AlCuSTe (P4̄) by HSE12 => computed band gap 2.52 eV
GaPdRuZr (I4̄m2), (100) face, 6.3-Å-thick slab by HSEsol => work function 4.10 eV